Crystal, Theory, Breaking Si-I bond distance at the TS [Å], Modulus of the imaginary harmonic frequency of the transition structure on a rigid slab [1/cm], q_Bader(ads) at the TS [e], ZPE difference between transition state and initial state [eV]
I scission step SiI3OC(CH3)(CHC(CH3)(O))* → SiI2OC(CH3)(CHC(CH3)(O))* + I* on the Co/Si termination of CoSi(100), rev-vdW-DF2, 2.85, 43, -0.99, 0.01